First-principles data

When gaseous PMe2(NCO) (name: (isocyanato)dimethylphosphine) is calculated with G0W0@ωB97X-D3(BJ)//ωB97X-D3(BJ) (remark: not checked against measurements), the binding energy of occupied level 11 (counted from the highest, with levels of like energy grouped) is 20.3 eV, the binding energy of occupied level 12 (counted from the highest, with levels of like energy grouped) is 22.9 eV, the binding energy of occupied level 13 (counted from the highest, with levels of like energy grouped) is 24.4 eV, the binding energy of occupied level 14 (counted from the highest, with levels of like energy grouped) is 29.1 eV and the binding energy of occupied level 15 (counted from the highest, with levels of like energy grouped) is 33.8 eV.